Computed values

crystal; symmetry; functional; remark; result
Al2TaZn; P4/mmm, tetragonal; vdW-DF3-opt2; -; bulk elastic modulus 133 GPa
Hf3O8Zr; I-42m, tetragonal; LAK; doubtful; me* 0.95 m₀